According to r2SCAN+rVV10//rev-vdW-DF2, CH3CH2OH adsorbed on a (111) rhodium surface already carrying 1.9 acetylacetonate groups per square nanometer (1.57 nm² cell, acac: acetylacetonate) (remark: the same calculation in rev-vdW-DF2 missed its lab check on clean surfaces; the slab's lower magnetic state isn't used) has an adsorbate binding energy (negative = attractive) of -1.12 eV.

According to rev-vdW-DF2, CH3CH2OH on C6H6-precovered Mo(110) (1.7 C6H6/nm²) (in-plane cell area 1.75 nm²) (remark: this method missed its lab check on clean surfaces) has an adsorbate binding energy (negative = attractive) of -0.75 eV.

At the r2SCAN+rVV10//rev-vdW-DF2 level, O2* on Ru(0001) bearing 3.1 pre-adsorbed N,N′-dimethylacetamidinate (Me-amd) ligands per nm² (1.59 nm² cell, Me-amd: N,N'-dimethylacetamidinate) (remark: the same calculation in rev-vdW-DF2 missed its lab check on clean surfaces) shows an adsorbate binding energy (negative = attractive) of -2.59 eV.

According to rev-vdW-DF2, AlH2(iPr-amd) adsorbed on Al-terminated NiAl(100) (iPr-amd: N,N'-diisopropylacetamidinate) (remark: this method missed its lab check; some starts fell apart, so it may be short-lived) has an adsorbate binding energy (negative = attractive) of -3.05 eV and an E_form using solid Al and CH4, NH3 and H2 gases as references of 3.17 eV.